Ba2Zn3Al (space group No. 8) by r2SCAN meta-GGA -> absorption of a small sphere in water (400 to 700 nm) 21 μm²/μm³, absorption of a small sphere in water (700 to 1350 nm) 6.5 μm²/μm³
CaCl2-type platinum dioxide by r2SCAN meta-GGA -> electron mass (along a) 1.4 m_e, electron mass (along c) 2.1 m_e, electron mass (along b) 2.8 m_e
monoclinic wolframite-type copper tungstate by r2SCAN meta-GGA -> elastic constant (C11) 220 GPa, elastic constant (C12) 133 GPa, elastic constant (C13) 87.7 GPa, elastic constant (C22) 306 GPa, elastic constant (C23) 112 GPa, elastic constant (C33) 236 GPa
Ba2MgIn3Sn4 (space group No. 115) by r2SCAN meta-GGA -> electrons per atom (filled shells, Sn 5s) 1.5, band centre from the Fermi level (filled shells, Sn 5s) -7.42 eV, electrons per atom (filled shells, Sn 5p) 3.1, band centre from the Fermi level (filled shells, Sn 5p) -2.69 eV
Ta2VRh9 (space group P4/mmm) by r2SCAN meta-GGA -> states at the Fermi level per eV per atom of its element (Ta 5d) 0.18, states at the Fermi level per eV per atom of its element (V 3d) 0.47, states at the Fermi level per eV per atom of its element (Rh 4d) 0.48
Cs6WP4 (space group P63mc) by HSE06 hybrid DFT -> calculated least direct gap 1.24 eV, calculated band gap with spin-orbit coupling 1.08 eV, calculated least direct gap with spin-orbit coupling 1.23 eV
La7Pt5In6Ge3 (space group No. 174) by r2SCAN meta-GGA -> electrons per atom (filled shells, La 5d) 2.1, band centre from the Fermi level (filled shells, La 5d) -2.42 eV, electrons per atom (filled shells, La 4f) 0.2, band centre from the Fermi level (filled shells, La 4f) -1.77 eV, electrons per atom (filled shells, Pt 5d) 8.9, band centre from the Fermi level (filled shells, Pt 5d) -3.47 eV
C3H7N3O4S (space group No. 14) by r2SCAN+rVV10 -> mean Bader basin volume (C) 6.8 Å³, mean Bader basin volume (H) 4.7 Å³, mean Bader basin volume (O) 16.2 Å³, mean Bader basin volume (N) 13.1 Å³, mean Bader basin volume (S) 4.0 Å³
Ba3Pt2Sb4 (space group No. 12) by r2SCAN+rVV10 -> plasma frequency 2.28 eV, rms Fermi velocity 4.05 ×10⁵ m/s, resistivity times mean free path 40.5 ×10⁻¹⁶ Ω m², lowest plasma frequency 1.67 eV, highest plasma frequency 2.88 eV, resistivity times mean free path along best axis 26.1 ×10⁻¹⁶ Ω m²
W2RhIr2B5 (space group No. 44) by r2SCAN meta-GGA -> resistivity times mean free path along worst axis 21.3 ×10⁻¹⁶ Ω m²
AgCrSnSe2S2 (space group No. 44) by r2SCAN meta-GGA -> mean Bader charge (Ag) 0.40 e, mean Bader charge (Cr) 1.35 e, mean Bader charge (Sn) 1.52 e, mean Bader charge (Se) -0.73 e, mean Bader charge (S) -0.91 e
Ca3Al3TaSi2O14 (space group P321) by r2SCAN meta-GGA -> electrons per atom (filled shells, Al 3p) 0.7, band centre from the valence band top (filled shells, Al 3p) -3.52 eV, electrons per atom (filled shells, Ta 5d) 2.3, band centre from the valence band top (filled shells, Ta 5d) -3.54 eV, electrons per atom (filled shells, Si 3p) 0.9, band centre from the valence band top (filled shells, Si 3p) -3.86 eV
LiLa3SnS7 (space group P63) by r2SCAN meta-GGA -> field gradient Vzz (Li) 0.00 ×10²¹ V/m², field gradient Vzz (La) -9.19 ×10²¹ V/m², field gradient's asymmetry (La) 0.94, quadrupole coupling size (La) 45.8 MHz, highest NQR line (La) 8.88 MHz, field gradient Vzz (Sn) -3.45 ×10²¹ V/m²
La2Fe25P12 (space group No. 55) by r2SCAN meta-GGA -> magnetisation 0.90 T, spin polarisation at Fermi level -23 %
Sc2Si (space group No. 62) by r2SCAN meta-GGA -> energy of formation -0.66 eV per atom
KCoTiO4 (space group No. 82) by r2SCAN+U -> electron mass (in the ab plane) 40 m_e
Na2MgCl4 (space group No. 55) by r2SCAN meta-GGA -> mean Bader charge (Na) 0.89 e, mean Bader charge (Mg) 1.74 e, mean Bader charge (Cl) -0.88 e
SrMgAu2 (space group No. 62) by r2SCAN meta-GGA -> energy of formation -0.72 eV per atom
CeCo4B (space group No. 191) by r2SCAN meta-GGA -> plasma frequency 2.95 eV, rms Fermi velocity 2.30 ×10⁵ m/s, resistivity times mean free path 17.0 ×10⁻¹⁶ Ω m², lowest plasma frequency 2.35 eV, highest plasma frequency 3.88 eV, resistivity times mean free path along best axis 13.6 ×10⁻¹⁶ Ω m²
MgAgGa2 (space group No. 123) by r2SCAN meta-GGA -> plasma frequency 9.37 eV, rms Fermi velocity 13.9 ×10⁵ m/s, resistivity times mean free path 7.99 ×10⁻¹⁶ Ω m², lowest plasma frequency 8.44 eV, highest plasma frequency 9.80 eV, resistivity times mean free path along best axis 7.36 ×10⁻¹⁶ Ω m²
RhTeBr (space group No. 156) by r2SCAN+rVV10 shifted to the HSE06 gap -> refractive index at long wavelengths 3.16, electronic permittivity 10.0, refractive index at 589 nm 4.40, birefringence at long wavelengths 0.469, birefringence at 589 nm 0.327, onset of direct absorption at 1 per μm 2.04 eV
Ba6PdPtAu2 (space group R3) by r2SCAN meta-GGA (remark: metallic, and in good metals electrons carry most of the heat) -> bulk over shear modulus 2.44, longitudinal sound speed 2.46 km/s, transverse sound speed 1.27 km/s, mean sound speed 1.42 km/s, Debye temperature 122 K, minimum lattice thermal conductivity 0.23 W/(m K)
K6OBr4 (space group No. 167) by r2SCAN+rVV10 shifted to the HSE06 gap -> refractive index at long wavelengths 1.62, electronic permittivity 2.62, refractive index at 589 nm 1.65, birefringence at long wavelengths 0.000, birefringence at 589 nm 0.001, Abbe number 28
La4AgTe2Se (space group P2/m) by r2SCAN+rVV10 -> net spin moment (with spin-orbit coupling) 0.48 μB per formula unit